Simulation summary

* Mn3WO6 (R-3): r²SCAN+U net magnetization μ₀M with unconstrained spin directions 0.00 T, energy gain of the most stable spin configuration, collinear or otherwise, over ferromagnetic alignment 14 meV per magnetic atom